First-principles data

Formula; Space group; System; Functional; Remark; Result
formation of B* and N* from BN* on a γ-TiAl(110) slab terminated by its Al layer; -; -; r2SCAN+rVV10//rev-vdW-DF2; "not checked against measurements; the slab's lower magnetic state isn't used"; reaction energy (each species adsorbed separately) -0.25 eV
reduced-density amorphous InGaZnO4 (ρ = 5.53 g cm⁻³); -; "Zn atom (bonded to 4 O; 3.71 Å from the defect) at an O vacancy (charge 0; the missing O was bonded to 2 In and 1 Zn; nearest metals In at 1.6 Å, In at 1.9 Å, Zn at 3.4 Å, Zn at 3.4 Å and Zn at 3.5 Å)"; LAK on r2SCAN geometries; "such values missed their lab check; a learned potential made the glass; the sign means little, as η is near 1"; quadrupole coupling C_Q of ⁶⁷Zn -17.3 MHz
EtNH2 adsorbed on β-Si3N4(0001) with 6.0 NH2 and 6.0 NH per nm²; -; coverage 0.67 per nm², intact; r2SCAN+rVV10; -; "net Bader charge on the adsorbate -0.01 e; vacuum level shift on adsorption 0.12 eV"
symmetrical tilt grain boundary (1 1 -2 12)[1-100] in hcp ruthenium; -; -; RPBE; the same calculation in r2SCAN missed its lab check; grain boundary energy 1.904 J/m²
a-In–Ga–Zn–O with cation ratio In:Ga:Zn = 1:1:4; -; "O atom (neighbours Ga at 1.85 Å (which has 3 O), Ga at 1.86 Å (4 O), Zn at 2.01 Å (4 O); 3.22 Å from the defect) at an O vacancy holding one H (charge 0; as H on metal; the missing O was bonded to 1 Ga and 2 Zn; nearest metals Ga at 1.8 Å, Zn at 1.9 Å, Zn at 2.1 Å, Zn at 3.2 Å and Zn at 3.2 Å)"; HSE06 on r2SCAN geometries; "a learned potential made the glass; this form is never the stable one in HSE06"; "net s spin on the atom (in its PAW sphere) 0.006 electrons; net p spin on the atom (in its PAW sphere) 0.070 electrons"
clean Ir(111); -; "reaction BuSH → C4H9S* + H* (by C-H scission; BuSH = butanethiol), 1.02 nm² cell"; rev-vdW-DF2//r2SCAN+rVV10; r2SCAN+rVV10 missed its lab check on barriers; "activation barrier (from the adsorbed state) 0.78 eV; transition-state energy (relative to the separated reactants) -0.87 eV"
Co(CH3CH(CH3)NC(CH2)NCH(CH3)CH3)* on Si-terminated CoSi2(111); -; -; rev-vdW-DF2; -; "longest C-C bond length within the adsorbate 1.53 Å; longest Co-N bond length within the adsorbate 2.07 Å; longest C-N bond length within the adsorbate 1.50 Å"
a-In–Ga–Zn–O with cation ratio In:Ga:Zn = 1:1:2; -; "O atom (bonded to 2 Ga and 1 Zn; 3.45 Å from the defect) at interstitial H (charge -1; as H on metal; nearest metals Ga at 1.6 Å, Ga at 2.4 Å, In at 2.4 Å, Zn at 2.5 Å and Zn at 3.2 Å)"; HSE06 on r2SCAN geometries; "such values missed their lab check; a learned potential made the glass; usually not the lowest form at this charge"; quadrupole coupling C_Q of ¹⁷O 5.95 MHz
vacancy of O at the head-to-tail 90° domain wall on (011) in polar orthorhombic (Pca21) HfO2; -; a twin that exchanges b and c, by the operation (a,c,b), charge +2, defect at (0.25, 0.75, 0.75) of the non-polar parent's cell, 3-fold O site, one defect per 74 Å² of wall; HSE06 on r2SCAN+rVV10 geometries; "not checked against measurements; the periodic cell distorts the wall's potential step; a lower state, in which the wall leaves or distant rows reverse, isn't counted; the wall slides freely from some places; uncorrected for its images' field, which can attract the wall"; binding energy to the wall (positive if they attract) 0.795 eV
elementary step CCHCHC* → CHCHC* + C* on Al-terminated θ-phase CuAl2(001); -; -; optB88-vdW//rev-vdW-DF2; not checked against measurements; reaction energy (each species adsorbed separately) 0.15 eV
tetragonal zirconium(IV) oxide; -; point defect Ba_Zr; HSE06; the host's gap may be too narrow; "transition level above valence band (0/-2) 1.84 eV; transition level below conduction band (0/-2) 3.90 eV"
bare GaN (10-10) substrate; -; "surface Ga atom (bonded to 3 N, and to F of the adsorbate; level with the adsorbate-free surface's top heavy atom) beside reacted HF (split into F (on Ga) and H (on N)), coverage 1.01 per nm²"; PBEsol ΔSCF on r2SCAN+rVV10 geometries; "its lab check passed, but had no case like this; its calibration, in a metal, may not carry over; other products may be lower"; core-level Ga 2p3/2 binding energy (from the vacuum level of the adsorbate-free surface, calibrated to one measured line) 1121.85 eV
TiSi2 (titanium disilicide); Fddd; freestanding 1.07 nm thick membrane with (001) surface orientation, made, with a the shortest axis and c the longest, 5 atomic layers, with 5.1 F atoms/nm² adsorbed in an ordered layer on the top face, 300 K, current along [100]; PBEsol on rescaled r2SCAN geometries; "not checked against measurements; for the clean film: functionals differ widely on its moments"; ratio to the clean film's ballistic conductance (along the same crystal direction) 0.808
low quartz (silicon(IV) oxide); -; point defect C_O, charge -2, C1 symmetry; RPBE at r2SCAN's lattice; -; mean distance from C to 3 Si neighbours (for the defect's C) 1.767 Å
clean (0001) facet of α-Al2O3; -; ligand transfer O* + CF4 → O-CF3* + F*, which hands F to a top Al atom (originally bonded to 3 O), 1.37 nm² cell; r2SCAN+rVV10; "not checked against measurements; other bonds change too"; reaction energy (from the separated reactants to the product) -2.52 eV
clean Mo(110); -; "reaction Mo(PhEt)2 → Mo(PhEt)* + PhEt* (Mo(PhEt)2 = bis(ethylbenzene)molybdenum) at a full inhibitor layer of bis(dimethylamino)dimethylsilane (bound by SiMe2(NMe2)2 → SiC6H17N2* + ½ H2; 2.0 per nm²), 1.54 nm² cell"; r2SCAN+rVV10; "not checked against measurements; a structure isn't fully relaxed; the inhibitors move aside, over an unknown barrier"; reaction energy (from the separated reactants to the adsorbed products) -0.93 eV